Calculated properties

GGA-PBEsol predicts that alpha-tungsten monoboride (uniaxially strained by -3% along [110]) has an energy relative to the unstrained cell of 18.30 meV/atom and a uniaxial stress, positive in tension of -19.14 GPa.
PET-MAD-S 1.6 (machine-learned potential) gives Sn3GeO8 (I-42m) (+2.4% biaxial strain in the (001) plane, other dimensions held) an energy relative to the unstrained cell of 20.61 meV/atom and a mean in-plane stress, positive in tension of 11.94 GPa.
Tersoff (force field) gives Ge3Si (P-3m1) (+2% biaxial strain in the (11-20) plane) an energy relative to the unstrained cell of 9.495 meV/atom and a mean in-plane stress, positive in tension of 3.354 GPa.
MACE-MPA-0 (machine-learned potential) gives orthorhombic CaPb$_{2}$Zr$_{3}$O$_{9}$ (Amm2, no. 38) (uniaxially strained by -1% along [010]) an energy relative to the unstrained cell of 0.802 meV/atom and a uniaxial stress, positive in tension of -1.699 GPa.
PET-OMat-S+D3(BJ) (machine-learned potential) predicts that monoclinic Al$_{6}$Ga$_{2}$P$_{7}$N (Cm, no. 8) (applied [001]–[010] shear of +4.5%) has an energy relative to the unstrained cell of 4.854 meV/atom and a shear stress of 1.852 GPa.
rigid-ion Morse (force field) gives cubic STO (Pm-3m, no. 221) (biaxial ε$_{∥}$ = +2.4%, (001) plane) an energy relative to the unstrained cell of 10.33 meV/atom and a mean in-plane stress, positive in tension of 5.495 GPa.
PBE+D3(BJ) gives Sn2Ge5Si (Pm) (+4.5% uniaxial strain along [100]) an energy relative to the unstrained cell of 13.82 meV/atom and a uniaxial stress, positive in tension of 3.843 GPa.
r2SCAN+D3(BJ)-ATM predicts that hexagonal WSeTe (P6$_{3}$mc, no. 186) (biaxial ε$_{∥}$ = -2.25%, (0001) plane) has an energy relative to the unstrained cell of 14.84 meV/atom and a mean in-plane stress, positive in tension of -4.740 GPa.